Computed values

* tetragonal silver gallium sulfide: PBEsol (remark: doubtful) calculated electronic band gap 0.95 eV [observed: band gap 2.73 eV]
* tetragonal magnesium fluoride, at 3 GPa: HSE06 calculated electronic band gap 9.60 eV [observed: MgF2 (P42/mnm) at ambient pressure: band gap 12.0 eV]
* MoRu2 in I4/mmm: PW91 calculated electronic band gap 0.00 eV
* hexagonal zinc selenide, at 1 GPa: PBE calculated electronic band gap 1.27 eV [observed: ZnSe (wurtzite, P63mc) at ambient pressure: band gap 2.8 eV]
* wurtzite aluminum nitride, +1% biaxial strain in the (0001) plane: GW (G₀W₀@PBE) calculated electronic band gap 5.72 eV [observed: unstrained AlN (2H, P63mc): band gap 6.2 eV (direct)]
* cubic sodium sulfide, at 4 GPa: GW (G₀W₀@PBE) calculated electronic band gap 4.69 eV
* rock-salt calcium selenide in Fm3̄m: HSE06 calculated electronic band gap 3.01 eV [observed: band gap 3.85 eV (NaCl type, single crystal, 2 K, indirect, X conduction band to Γ valence band)]
* CsCl-type rhodium aluminide: RPBE calculated electronic band gap 0.00 eV